First-principles data

compound	symmetry	case	theory	theoretical band gap [eV]	experimental value
ZnIrCa₂C	P4/mmm	under 5 GPa	MGGAC	0.00	-
Ni₂CaSb₂	I4/mmm	-	HSE12s	0.00	-
Pt₂HfS₂Se₄	Cm	-	M06-SX	1.56	-
ST12 Si	-	-	optPBE-vdW	1.26	Si (α): band gap = 1.1 eV
GaTaZrC	P3̄m1	17% unlike-species pairs, P3̄m1 ordering	GGA-PBEsol	0.00	-
Al₅NiPtRu₃	P4mm	-	GGA-PBEsol	0.00	-
Al₂In₃P₄Sb	R3m	-	GGA-PBEsol	0.32	-
In₃BN₂P₂	P3m1	under 3 GPa	HSE	0.00	-